DFT results

PBEsol gives randomly placed Re atoms on Cu sites in Cu [Fm-3m] (2.9 per 100 lattice sites) a typical distance from Re to the nearest Re of 3.95 Å, a typical distance from Re to the nearest Cu of 2.54 Å and a typical distance from Cu to the nearest Cu of 2.51 Å.